First-principles data

Formula & Case & Theory & Remark & Result \\
\hline
Si(100)(2×1) with two H atoms per dimer (one on each Si) & etch step (*Si)2(*SiH)Si• + HBr(g) → (*Si)2(*SiH)SiBr + H(g) (the dangling bond taking Br from HBr), cell area 1.18 nm² & HSE06-D3(BJ)//r2SCAN+rVV10 with a ωB97M-V cluster correction & r2SCAN+rVV10 missed its lab check on barriers; semilocal DFT tends to lower or remove radicals' barriers & ΔE‡ relative to the adsorbed reactants 0.61 eV; relative TS energy (separated reactants = 0) 0.47 eV; reverse barrier height measured from the adsorbed product state 0.24 eV; overall activation energy (maximum energy rise from any state to any later state, desorption included) 0.61 eV \\
Si$_{0.5}$Ge$_{0.5}$(100)-(2×1):H (one H per dimer atom) & etch step (*Ge)2(*GeH)Si(OH) + H2O(g) → (*Ge)2Si(OH)2 + *GeH2 (H2O breaking the Si-Ge dimer bond), 1.22 nm² slab cell, reaction at the Si with starting bonds of 1.66 Å to O and 2.39, 2.39 and 2.46 Å to Ge, of which the 2.46 Å one is cleaved & r2SCAN+rVV10 & this method missed its lab check on barriers; one random arrangement of the alloy & ΔE‡ relative to the adsorbed reactants 1.23 eV \\
otherwise uncovered (10$\bar{1}$0) surface of GaN & reaction OH* + H* → O* + H2(g) (elimination from an adsorbed fragment; the group's H leaves with the other site's H, and its O atom bonds to that site) at two bonded surface atoms (Ga-OH and N-H), 1.32 nm² supercell & RPBE//r2SCAN+rVV10 & not checked against measurements & activation energy barrier (E$_{a}$) 4.64 eV; reverse barrier (largest rise from a minimum to a saddle) 0.47 eV \\
a-SiO$_{2}$ with 4.1 F/nm² & etch step (*O)SiF3 + Cl2(g) → *OCl + SiClF3(g) (Cl2 breaking the last Si-O back bond; once the site has reacted with 2 HF), initial Si site coordination: 3 F at 1.56/1.57/1.57 Å + 1 O at 1.60 Å, A$_{cell}$ = 1.45 nm² & ωB97M-V//r2SCAN+rVV10 with a CCSD(T) cluster correction & r2SCAN+rVV10 missed its lab check on barriers; a lower path may exist; one patch of a glass that a learned potential made; one site of one small amorphous model; the surface is metastable, as it has a lower form & intrinsic barrier from the adsorbed state 3.59 eV; transition-state energy vs. reactants at infinite separation 3.35 eV; E$_{a}$,rev (from the adsorbed products) 1.77 eV; overall energy barrier, desorption included (largest energy rise from any state to any later state) 3.59 eV \\
NH$_{2}$/NH-terminated β-Si$_{3}$N$_{4}$(0001) (6.0 NH$_{2}$ nm⁻², 6.0 NH nm⁻²) & reaction N-SiH2(NHtBu)* + NH2 → N-SiH2(NH2)* + NHtBu (ligand's substitution by a radical; following N-H* + SiH2(NHtBu)2 → N-SiH2(NHtBu)* + tBuNH2; the grafted Si is bonded to one NH of the surface), 1.50 nm² supercell & r2SCAN+rVV10 & not checked against measurements; a barrierless path may exist & activation energy from the start of the reaction path 0.06 eV; saddle-point energy relative to the separated reactants -0.23 eV; activation energy of the reverse reaction starting from the adsorbed products 0.44 eV; overall activation energy, largest rise from any state to a later one, with desorption included 0.40 eV \\
Ge(110):H & reaction GeH3SiH3(g) + H* → SiH3* + GeH4(g) (exchange with a surface group; the two bonds swap partners) at a surface Ge atom, 1.36 nm² supercell & r2SCAN+rVV10 & not checked against measurements & forward reaction barrier from the adsorbed state 2.19 eV; saddle-point energy relative to the separated reactants 1.97 eV; activation energy of the reverse reaction starting from the adsorbed products 2.33 eV; overall activation energy, largest rise from any state to a later one, with desorption included 2.19 eV \\
non-crystalline HfF$_{4}$ & ligand transfer F* + SiHCl(CH3)2 → H* + SiFCl(CH3)2, which hands H to a top Hf atom (originally bonded to 6 F), 1.39 nm² supercell & RPBE//r2SCAN+rVV10 & r2SCAN+rVV10 missed its lab check on barriers; one site of one small amorphous model & intrinsic barrier from the adsorbed state 1.16 eV; transition-state energy vs. reactants at infinite separation 1.33 eV; E$_{a}$,rev (from the adsorbed products) 0.14 eV; overall energy barrier, desorption included (largest energy rise from any state to any later state) 1.33 eV \\
TiN(111) with a full monolayer of NH in the next-layer N positions & reaction N-H* + AlMe3 → N-AlMe2* + CH4 (first ligand exchange), 0.93 nm² supercell & rev-vdW-DF2//r2SCAN+rVV10 & r2SCAN+rVV10 missed its lab check on barriers & forward reaction barrier from the adsorbed state 0.64 eV; saddle-point energy relative to the separated reactants -0.16 eV; activation energy of the reverse reaction starting from the adsorbed products 1.78 eV; overall activation energy, largest rise from any state to a later one, with desorption included 0.64 eV \\
non-crystalline SiBCN with 8 atom % H (represented by Si$_{28}$B$_{24}$N$_{54}$C$_{8}$H$_{10}$) & reaction Si-C + CH3OH → Si-OCH3 + H-C of one molecule with one Si-C bond, average of 3 typical bonds & rev-vdW-DF2 on r2SCAN+rVV10 geometries & barely checked against measurements; the glass is a bond-switching model; this glass's gap and easiest reactions may be those of defects; probably about 0.2 eV too low, to judge by coupled cluster on molecules; many such bonds gave no path; at some sites the attacked bond doesn't fully break; at some sites it includes the molecule's move from another atom, where it may react more easily & reaction barrier measured from the molecule's most stable state beside the bond 4.07 eV \\